DFT results

formula  theory  remark  activation barrier from the adsorbed reactant [eV]
the reaction Al(CH3)3Cl* → Al(CH3)2Cl* + CH3* on Rh(100)  optB88-vdW//rev-vdW-DF2  the same calculation in rev-vdW-DF2 missed its lab check; further bonds break past the saddle  0.09